| compound | case | functional | remark | Arrhenius desorption activation energy of the intact molecule at 250 °C [eV] | log10 of the first-order rate constant for molecular desorption in s⁻¹ at 150 °C | log10 of the first-order rate constant for molecular desorption in s⁻¹ at 250 °C | log10 of the first-order rate constant for molecular desorption in s⁻¹ at 350 °C | log10 of the first-order rate constant for molecular desorption in s⁻¹ at 450 °C |
|---|---|---|---|---|---|---|---|---|
| methylated amorphous SiO2 (a model of SiOCH), with 2.8 Si-CH3 and 1.4 OH per nm² | benzenethiol adsorbed, 1.45 nm² cell | transition-state theory on ωB97M-V//r²SCAN+rVV10 | not checked against measurements; one patch of a glass that a learned potential made; the slab may have a lower form | 0.77 | 7.8 | 9.6 | 10.8 | 11.6 |